Task: estimate the PET-MAD-S 1.6 (machine-learned potential) result for the (100) surface of Hf-Zr-Cu compound HfZrCu (I4mm, No. 107) (4.7 Å film).
Answer: E_surf 2.09 J/m2

Task: estimate the DFT-PBEsol result for the (11-20) surface of lithium cadmium oxide LiCdO2 (R-3m, No. 166) (8.0 Å film).
Answer: E_surf 0.96 J/m2

Q: What does HSE06@PBE give for the Si3GeSn2 (100) surface (Imm2, No. 44) (4.1 Å film, hydrogen-capped)?
A: The calculated minimum direct band gap is 2.112 eV.

Q: What does DFT-PBE give for a N_O center (site 2 of 3) in TiSi3O8 (Immm, No. 71) (1 in 24) (remark: doubtful)?
A: The calculated width of the largest electronic gap close to EF is 0.966 eV.

Task: estimate the DFT-r2SCAN result for a V_In (q = 0) center (next to 1 As, 2 P and 1 Sb) in In6P4SbAs (C222, No. 21) (24-atom cell).
Answer: mean radial shift ⟨Δr⟩ of the defect's first neighbours (negative if inward) -0.639 Å and greatest distance moved by any host atom 2.239 Å

Q: What does vdW-DF-C09 give for a Pb_Si (q = 0) center (site 4 of 4) in PbSi4C5 (R3m, No. 160) (30-atom cell, from the pure elements) (remark: doubtful: it includes the strain energy of another functional's geometry)?
A: The formation energy E_f is 3.95 eV.

Experimentally, the (110) surface of InSb (F-43m) has an ionisation energy of 4.77 eV (single crystal, (110) face, photoelectric threshold).
Q: What does DFT-PBE give for the (110) surface of zinc-blende InSb (F-43m) (7.0 Å film)?
A: The VBM depth below vacuum is 4.60 eV.

Task: estimate the DFT-r2SCAN result for the SnGe2Se2Te (11-20) surface (P3m1, No. 156) (4.2 Å film).
Answer: EA 3.90 eV